Simulation summary

Ca1 Co2 Ge2 (space group Fmmm) by MACE-MPA-0 (machine-learned potential) → mean atomic volume 16 Å3/atom